First-principles data

ZrS2Br2 (P-1), sheet, 4 layers
functional: HISS
conduction band minimum below the vacuum level: 4.32 eV